Calculated properties

HSE06 + spin-orbit coupling predicts that holes in tetragonal niobium dioxide (NbO<sub>2</sub>) [No. 88] has a highest power factor over relaxation time (300 K) of 12 ×10¹⁰ W/(m K² s), a highest power factor over relaxation time (600 K) of 22 ×10¹⁰ W/(m K² s) and a highest power factor over relaxation time (900 K) of 27 ×10¹⁰ W/(m K² s).